Calculated properties

According to LDA, Li6NBr3 (I4/m) (started as Cm) has an energy relative to the I4/m structure of 0.000 meV/atom.
According to PBEsol, cubic double perovskite Sr2CdWO6 (Fm-3m) has an energy relative to the I4/m structure of 60.18 meV/atom.
According to RPBE, stannic sulfide (SnS2) (P6_3/mmc) (remark: doubtful: it includes the strain energy of another functional's geometry) has an energy relative to the I4/m structure of 234.7 meV/atom.